At the a dielectric-dependent hybrid+SOC level, the interface of KTa₀.₇₅Nb₀.₂₅O₃ with KTaO₃ grown on GdScO₃(001) shows a valence band step from KTaO₃ to KTa₀.₇₅Nb₀.₂₅O₃ of 0.0492 eV, a calculated E_g(KTa₀.₇₅Nb₀.₂₅O₃) of 3.49 eV and a calculated E_g(KTaO₃) of 3.80 eV.